Computed values

Within LDA (VWN), Sc2Zr6SO (Fm-3m, No. 225) is found to have a computed bandgap of 0.00 eV. Within HSE, SrPtZn (P-62m, No. 189) is found to have a computed bandgap of 0.00 eV. Within HISS, a 2D slab of YInI6 (C2, No. 5) (1 layer thick) is found to have a computed bandgap of 3.11 eV. Within HSE12s, Zr2TiNb2N5 (I4mm, No. 107) is found to have a computed bandgap of 0.00 eV. Y4Ni3Ga (Pmm2, No. 25) was studied in AM05, where its computed bandgap equals 0.00 eV. Within GGA-PBEsol, SrMg2O3 (Immm, No. 71) is found to have a computed bandgap of 3.30 eV. The (10-10) face of Sc3As2S (P-3m1, No. 164) (6.5 Å thick layer) was studied in HSE, where its computed bandgap equals 0.00 eV. The (11-20) face of Ta4AuC2As (P-6m2, No. 187) (8.1 Å thick layer) was studied in HISS, where its computed bandgap equals 0.00 eV. Within HSE, SrNbO3 (Pnma, No. 62) is found to have a computed bandgap of 0.00 eV. Within GGA-PBEsol, the (001) face of BaIr4Si4 (I4/m, No. 87) (6.1 Å thick layer) is found to have a computed bandgap of 0.00 eV. Mn2CoAl2B2 (Cmmm, No. 65) was studied in HSE, where its computed bandgap equals 0.00 eV. A (110) film of SnSe (about 8 Å thick, with Te for the outermost Se) was studied in HSE03, where its computed bandgap equals 0.00 eV. Within r²SCAN, ordered Mg0.5Zn0.5Te (Pm, No. 6) is found to have a computed bandgap of 2.13 eV. Within HSEsol, the (100) face of YIrZn (Cmcm, No. 63) (8.3 Å thick layer) is found to have a computed bandgap of 0.00 eV. Within HSE, hcp Er is found to have a computed bandgap of 0.00 eV. Experimentally, Er (P63/mmc) has a band gap of 0 eV (a metal, no gap). Ba6O5F (C2/m, No. 12) was studied in r²SCAN+D3(BJ), where its computed bandgap equals 0.00 eV. Within BEEF-vdW, the (100) face of UCoP2 (P4/nmm, No. 129) (3.7 Å thick layer) is found to have a computed bandgap of 0.00 eV. The (11-20) face of RhCo3Ni2 (P3m1, No. 156) (7.6 Å thick layer) was studied in GGA-PBEsol, where its computed bandgap equals 0.00 eV. The (100) surface of MgPtGa3 (I4mm) (7.6 Å film) was studied in vdW-DF-cx, where its computed bandgap equals 0.00 eV. Within r²SCAN+SOC, the (110) face of Ta5W4Cu (P4/mmm, No. 123) (6.8 Å thick layer) is found to have a computed bandgap of 0.00 eV. The (101) face of Ru4FeGa5 (P4/mmm, No. 123) (11.7 Å thick layer) was studied in HSE03, where its computed bandgap equals 0.00 eV. The (110) face of NaCl-type RuH (8.4 Å thick layer) was studied in HISS, where its computed bandgap equals 0.00 eV. Within HSE, the (11-20) face of KHoS2 (R-3m, No. 166) (8.0 Å thick layer) (remark: not the ground state; doubtful) is found to have a computed bandgap of 3.36 eV. Ba2ScN4 (I4/mmm, No. 139) was studied in GGA-PBEsol, where its computed bandgap equals 0.00 eV. The (101) surface of Hf3Si2 (P4/mbm) (4.8 Å film) was studied in HSE, where its computed bandgap equals 0.00 eV. ordered Ga0.2Al0.8N (I4/m, No. 87) was studied in HSE, where its computed bandgap equals 4.89 eV. TiTa (P4/mmm, No. 123) was studied in HSE, where its computed bandgap equals 0.00 eV. TaTi3Mo2 (P4/mmm, No. 123) was studied in GGA-PBEsol, where its computed bandgap equals 0.00 eV. Within HSE, CdSnZn2Te4 (I-4, No. 82) is found to have a computed bandgap of 0.91 eV. Within HSE, a (010) film of Y3Si (about 14 Å thick, with La for the outermost Y) is found to have a computed bandgap of 0.00 eV. Within HSE, the (001) surface of TlCl (Fm-3m) (12.7 Å film) is found to have a computed bandgap of 3.92 eV. In the lab, bulk TlCl (CsCl structure, Pm-3m) shows a band gap of 3.25 eV (4.2 K, indirect, X6+ to R6-). The (11-20) face of RbAlPH (P6_3mc, No. 186) (4.0 Å thick layer) was studied in r²SCAN, where its computed bandgap equals 2.62 eV.